DFT results

transition-state theory on RPBE//r2SCAN+rVV10 run on otherwise clean Si(001)-2×1, with its top layer of Ge, reaction BH* → B* + H* (decomposition of an adsorbed fragment; the group's H moves to a surface Ge atom that is two bonds from its site) bridging the two atoms of one dimer (Ge and Ge), 2.36 nm² cell (remark: r2SCAN+rVV10 missed its lab check on barriers) finished: lg(k/s⁻¹) at 400 °C = 2.2, lg(k/s⁻¹) at 600 °C = 4.8, lg(k/s⁻¹) at 800 °C = 6.4, lg(k/s⁻¹) at 1000 °C = 7.5
scalar-relativistic CCSD(T) run on free pair of neutral oxygen and iodine atoms, lowest-energy state found, classical scattering from the repulsive branch, as a function of c.m. collision energy (remark: not checked against measurements) finished: σ_MT(E = 100 eV) = 3.18 Å², σ_MT(E = 300 eV) = 1.91 Å², σ_MT(E = 1000 eV) = 0.923 Å², σ_MT(E = 3000 eV) = 0.421 Å²
RPBE on r2SCAN+rVV10 geometries run on a shorted capacitor of wurtzite AlN (0001) between IrAl(110) electrodes, 8 cation planes thick, CsCl-type IrAl strained to fit the film, abrupt single-domain model (remark: the same calculation in HSE06 missed its lab check; the electrode is strained by up to 5.8%; sensitive to the k-mesh) finished: electron Schottky barrier height with polarization pointing away from the interface = 2.65 eV, electron barrier height for polarization directed toward the interface = 2.68 eV, Φ_p (P pointing away from the interface) = 1.69 eV, hole barrier height for polarization directed toward the interface = 1.66 eV
ωB97M(2)//PBE0-D3(BJ) run on the gas-phase reaction HfCl3(NHiPr) → HfHCl3 + HN=CMe2 (remark: not checked against measurements) finished: reaction enthalpy at 298 K = 217.6 kJ/mol
BEEF-vdW on rev-vdW-DF2 geometries run on clean monoclinic HfO2(-111), ordered monolayer of the thiol C12H10S (R-SH → RS* + H*, R = biphenyl-4-yl, H* on a surface anion) (remark: this kind of calculation missed its lab check; at one density or more, protons moved, so the layer isn't quite the equation's product) finished: most favorable packing density by energy per molecule (2.29 or 4.58) = 2.29 molecules/nm²
ωB97M-V//r2SCAN+rVV10 run on Si(100)-(2×1), with one H on each dimer atom, reaction Si-H* + Hf(NEtMe)4 → Si-NEtMe* + HfH(NEtMe)3 (Hf(NEtMe)4 = tetrakis(ethylmethylamido)hafnium), 1.18 nm² cell (remark: r2SCAN+rVV10 missed its lab check on barriers; a higher saddle may lie on the way; an unconfirmed saddle; crowded by its periodic images) finished: barrier height measured from the adsorbed state = 1.07 eV, apparent activation energy relative to the separated reactants = 0.07 eV
CCSD(T)//PBE0-D3(BJ) run on gas-phase reaction SeH(NEtMe) → SeH(NHMe) + C2H4 (remark: not checked against measurements) finished: reaction enthalpy at 298 K = 84.7 kJ/mol
rev-vdW-DF2 run on RuCl2(CO)3(ads) on Ru(0001) (remark: this method missed its lab check on binding energies; some starts fell apart, so it may be short-lived) finished: Gibbs adsorption energy within the harmonic approximation at 200 °C and 10 Pa = -3.48 eV, Gibbs adsorption energy within the harmonic approximation at 300 °C and 10 Pa = -3.21 eV, Gibbs adsorption energy within the harmonic approximation at 400 °C and 10 Pa = -2.93 eV
HSE06 ΔSCF on r2SCAN geometries run on amorphous indium gallium zinc oxide with an atomic ratio of In:Ga:Zn = 2:1:1, O atom (of a hydroxyl; neighbours Ga at 1.89 Å (which has 4 O), In at 2.22 Å (6 O); H at 0.966 Å; 0.97 Å from the defect) at interstitial H (charge +1; as a hydroxyl; nearest metals Ga at 2.5 Å, In at 2.7 Å, In at 3.0 Å, In at 3.3 Å and Zn at 3.5 Å) (remark: a learned potential made the glass; without the cell's charged background, about 0.2 eV higher per unit of positive charge) finished: ΔBE(O 1s) relative to the O mean in the defect-free film = 2.37 eV
r2SCAN+rVV10 run on Mg and W co-doped wurtzite GaN (6.25% and 2.08% of cation sites, respectively), stress-free, Ga44Mg3WN48 SQS supercell, one configuration (remark: not checked against measurements) finished: k_t² = 2.0 %
rev-vdW-DF2 run on the reaction CH2CH* + O* → C2H2* + OH* on Rh(111) (remark: not checked against measurements) finished: Δ_rE for separately adsorbed species = -0.13 eV
RPBE//r2SCAN+rVV10 run on clean copper (111) surface, reaction PhNMe2 → C8H10N* + H* (by C-H scission; PhNMe2 = N,N-dimethylaniline), surface cell area 0.88 nm² (remark: not checked against measurements) finished: reaction energy from the separated reactants to the adsorbed products, with the surface annealed = 1.50 eV